hexagonal Ru1 Se1 Te1 Ti6 (P6̄); r2SCAN+SOC; calculated band gap 0.00 eV
tetragonal Ac2 Hf1 N2 S2 (I4/mmm); r2SCAN; calculated band gap 1.39 eV
Ti5C4O (R-3m); MACE-MPA-0 (machine-learned potential); bulk modulus B_0 243 GPa
orthorhombic Pb1 Se2 Zn1 (Pmc2₁); MACE-MPA-0 (machine-learned potential); atomic volume 31.0 Å³ per atom
Mg6Pd8SbAs (P2/m); r2SCAN; electronic density of states near the Fermi level (within about 0.4 eV) 0.316 states/eV per atom
Co2PtAl4 (R3m), R3m order with 50% unlike pairs; BEEF-vdW; electronic density of states near the Fermi level (within about 0.4 eV) 0.462 states/eV per atom
GaAlN2 (Cm); LDA; calculated E_g (direct) 3.102 eV
orthorhombic Ag2 F5 In1 (Cmcm), under biaxial strain of +1% in the (010) plane, other dimensions fixed; r2SCAN (remark: doubtful); reciprocal of the direction-averaged inverse hole effective mass 3.953 m₀